{"formula": "CsK2Te6", "sg": "C2/m, No. 12", "xc": "r2SCAN+rVV10", "distance between nearest tellurium atoms [angstrom]": 2.88, "distance between the nearest potassium and tellurium atoms [angstrom]": 3.55, "distance between the nearest cesium and tellurium atoms [angstrom]": 3.80}
{"formula": "InGa2Sn2", "sg": "P4/mbm, No. 127", "xc": "r2SCAN", "N(EF) [per eV per atom]": 0.51}
{"formula": "TmRu2Ge2", "sg": "I4/mmm, No. 139", "xc": "r2SCAN", "distance between the nearest ruthenium and germanium atoms [angstrom]": 2.41, "distance between the nearest thulium and ruthenium atoms [angstrom]": 3.22}
{"formula": "CsInF4·2H2O", "sg": "C2/c, No. 15", "xc": "HSE06", "computed direct gap Eg^dir [eV]": 7.26, "computed energy gap including spin-orbit interaction [eV]": 7.22}